First-principles data

With DFT-r2SCAN, we obtain for Ag_i migration in MoSi2 (space group I4/mmm, no. 139) (remark: not checked against measurements; may not be converged with the cell's size) an E_sol of Ag at the highest saddle point (μ_Ag = E_bulk) of 9.22 eV.
With DFT-r2SCAN, we obtain for Al_i migration in ZrB2 (space group P6/mmm, no. 191) (remark: not checked against measurements; may not be converged with the cell's size; a lower path may be missing) an E_sol of Al at the highest saddle point (μ_Al = E_bulk) of 12.38 eV.
Calculations on Na_i migration in WSi2 (space group I4/mmm, no. 139) with DFT-r2SCAN (remark: not checked against measurements; may not be converged with the cell's size) yield an E_sol of Na at the highest saddle point (μ_Na = E_bulk) of 10.34 eV.
With RPBE on r2SCAN geometries, we obtain for Ag_i migration in Zr (space group P63/mmc, no. 194) (remark: not checked against measurements) an E_sol of Ag at the highest saddle point (μ_Ag = E_bulk) of 2.68 eV.